Computed values

## ordered Hf0.25Zr0.75O2 (P-4m2), biaxially strained by +1.6% in the (001) plane, cell otherwise fixed
rev-vdW-DF2 results
energy relative to the unstrained cell: 9.491 meV/atom
mean in-plane stress, positive in tension: 8.812 GPa

## Sb2SeTe2, isolated sheet, uniaxially strained by +1.5% along a shortest lattice vector
DFT-PBEsol results
energy relative to the unstrained cell: 1.163 meV/atom
uniaxial stress, positive in tension: 0.854 N/m

## ordered W0.75Mo0.25S2 (P-6m2), +1.5% biaxial strain parallel to (0001)
PBE+D3(BJ) results
energy relative to the unstrained cell: 6.658 meV/atom
mean in-plane stress, positive in tension: 4.221 GPa

## AlB5N6 (Cm), biaxially strained by -3.6% in the (100) plane, cell otherwise fixed
PET-MAD-S 1.6 (machine-learned potential) results
energy relative to the unstrained cell: 47.48 meV/atom
mean in-plane stress, positive in tension: -34.36 GPa

## C (Fmmm), +1.5% shear strain between [010] and [001]
GFN1-xTB (tight binding) results
energy relative to the unstrained cell: -0.004 meV/atom
shear stress: -0.010 GPa

## Hf2WTiO8 (Pm), -1.6% biaxial strain parallel to (001)
PET-OMat-S (machine-learned potential) results
energy relative to the unstrained cell: 5.714 meV/atom
mean in-plane stress, positive in tension: -4.686 GPa

## ordered AlAs0.25P0.75 (P-43m), -0.75% biaxial strain parallel to (111)
DFT-PBEsol results
energy relative to the unstrained cell: 1.381 meV/atom
mean in-plane stress, positive in tension: -1.367 GPa

## Ta2O5 (Cmmm), +0.8% axial strain in the [010] direction
PW91 results
energy relative to the unstrained cell: 0.610 meV/atom
uniaxial stress, positive in tension: 1.902 GPa

## orthorhombic GeS (Pnma), +1% biaxial strain in the (100) plane
rev-vdW-DF2 results
energy relative to the unstrained cell: 1.227 meV/atom
mean in-plane stress, positive in tension: 0.963 GPa

## RuIr2NbO8 (Cmm2), +0.8% axial strain in the [001] direction
MACE-MPA-0 (machine-learned potential) results
energy relative to the unstrained cell: 0.408 meV/atom
uniaxial stress, positive in tension: 1.476 GPa

## wurtzite CuCl (P63mc), +1% biaxial strain in the (0001) plane
revPBE results
energy relative to the unstrained cell: 0.640 meV/atom
mean in-plane stress, positive in tension: 0.611 GPa

## V4CN3 (Pm-3m), -1.2% uniaxial strain along [001]
GFN1-xTB (tight binding) results
energy relative to the unstrained cell: 0.641 meV/atom
uniaxial stress, positive in tension: -3.297 GPa

## stannite Cu2CdGeSe4, -3.6% biaxial strain parallel to (001)
DFT-r2SCAN results
energy relative to the unstrained cell: 14.75 meV/atom
mean in-plane stress, positive in tension: -2.847 GPa

## VNbO4 (Cmmm), +1.2% uniaxial strain along [100]
MACE-MPA-0 (machine-learned potential) results
energy relative to the unstrained cell: 1.773 meV/atom
uniaxial stress, positive in tension: 4.053 GPa

## ordered Zn0.5Hg0.5Se0.5Te0.5 (Pmm2), +1% biaxial strain parallel to (100)
Stillinger-Weber (force field) results
energy relative to the unstrained cell: 1.290 meV/atom
mean in-plane stress, positive in tension: 0.742 GPa

## NbMoN2 (P-3m1), -2% axial strain in the [0001] direction
DFT-PBE results
remark: doubtful
energy relative to the unstrained cell: 9.362 meV/atom